According to r2SCAN+rVV10, Ca6N2Te3 (R-3c) has a one-dimensional rms displacement of Ca atoms at 0 K of 0.052 Å, a one-dimensional rms displacement of N atoms at 0 K of 0.060 Å and a one-dimensional rms displacement of Te atoms at 0 K of 0.039 Å.
According to DFT (r2SCAN), IrF3 (Fd-3m, cubic) has a one-dimensional rms displacement of Ir atoms at 0 K of 0.029 Å and a one-dimensional rms displacement of F atoms at 0 K of 0.062 Å.
At the r2SCAN+rVV10 level, Cs2KBP2 (C2/m, monoclinic) shows a one-dimensional rms displacement of Cs atoms at 0 K of 0.054 Å, a one-dimensional rms displacement of K atoms at 0 K of 0.070 Å, a one-dimensional rms displacement of B atoms at 0 K of 0.072 Å and a one-dimensional rms displacement of P atoms at 0 K of 0.069 Å.
At the r2SCAN+rVV10 level, Bi6TeO12 (R-3, rhombohedral) shows a one-dimensional rms displacement of Bi atoms at 0 K of 0.031 Å, a one-dimensional rms displacement of Te atoms at 0 K of 0.030 Å and a one-dimensional rms displacement of O atoms at 0 K of 0.062 Å.
At the r2SCAN+U level, pyrolusite (MnO2) shows a one-dimensional rms displacement of Mn atoms at 0 K of 0.033 Å and a one-dimensional rms displacement of O atoms at 0 K of 0.051 Å.
According to DFT (r2SCAN), Cs2GeF6 (Fm-3m) has a one-dimensional rms displacement of Cs atoms at 0 K of 0.049 Å, a one-dimensional rms displacement of Ge atoms at 0 K of 0.045 Å and a one-dimensional rms displacement of F atoms at 0 K of 0.073 Å.
According to r2SCAN+U, rutile-type MnF2 has a one-dimensional rms displacement of Mn atoms at 0 K of 0.046 Å and a one-dimensional rms displacement of F atoms at 0 K of 0.068 Å.
At the DFT (r2SCAN) level, moganite (SiO2) shows a one-dimensional rms displacement of Si atoms at 0 K of 0.042 Å and a one-dimensional rms displacement of O atoms at 0 K of 0.060 Å.
At the DFT (r2SCAN) level, Gd2ZnTiO6 (P2_1/c, monoclinic) shows a one-dimensional rms displacement of Gd atoms at 0 K of 0.032 Å, a one-dimensional rms displacement of Zn atoms at 0 K of 0.041 Å, a one-dimensional rms displacement of Ti atoms at 0 K of 0.038 Å and a one-dimensional rms displacement of O atoms at 0 K of 0.056 Å.
According to DFT (r2SCAN), NaTl2RhF6 (Fm-3m, cubic) has a one-dimensional rms displacement of Na atoms at 0 K of 0.061 Å, a one-dimensional rms displacement of Tl atoms at 0 K of 0.044 Å, a one-dimensional rms displacement of Rh atoms at 0 K of 0.035 Å and a one-dimensional rms displacement of F atoms at 0 K of 0.073 Å.
According to DFT (r2SCAN), Ba6SrZr(BO3)6 (R-3) has a one-dimensional rms displacement of Ba atoms at 0 K of 0.038 Å, a one-dimensional rms displacement of Sr atoms at 0 K of 0.041 Å, a one-dimensional rms displacement of Zr atoms at 0 K of 0.034 Å, a one-dimensional rms displacement of B atoms at 0 K of 0.054 Å and a one-dimensional rms displacement of O atoms at 0 K of 0.062 Å.
According to DFT (r2SCAN), CuZrTiO5 (P2_12_12_1, orthorhombic) has a one-dimensional rms displacement of Cu atoms at 0 K of 0.042 Å, a one-dimensional rms displacement of Zr atoms at 0 K of 0.035 Å, a one-dimensional rms displacement of Ti atoms at 0 K of 0.038 Å and a one-dimensional rms displacement of O atoms at 0 K of 0.056 Å.
At the DFT (r2SCAN) level, BaAl4O7 (Pmn2_1, orthorhombic) shows a one-dimensional rms displacement of Ba atoms at 0 K of 0.044 Å, a one-dimensional rms displacement of Al atoms at 0 K of 0.045 Å and a one-dimensional rms displacement of O atoms at 0 K of 0.059 Å.
At the DFT (r2SCAN) level, Fe5SiB2 (I4/mcm) shows a one-dimensional rms displacement of Fe atoms at 0 K of 0.038 Å, a one-dimensional rms displacement of Si atoms at 0 K of 0.044 Å and a one-dimensional rms displacement of B atoms at 0 K of 0.057 Å.
According to r2SCAN+rVV10, ordered InTe0.5Se0.5 (P-6m2, hexagonal) has a one-dimensional rms displacement of In atoms at 0 K of 0.044 Å, a one-dimensional rms displacement of Te atoms at 0 K of 0.042 Å and a one-dimensional rms displacement of Se atoms at 0 K of 0.046 Å.
At the DFT (r2SCAN) level, hexagonal elpasolite Cs2NaGaF6 shows a one-dimensional rms displacement of Cs atoms at 0 K of 0.045 Å, a one-dimensional rms displacement of Na atoms at 0 K of 0.063 Å, a one-dimensional rms displacement of Ga atoms at 0 K of 0.040 Å and a one-dimensional rms displacement of F atoms at 0 K of 0.068 Å.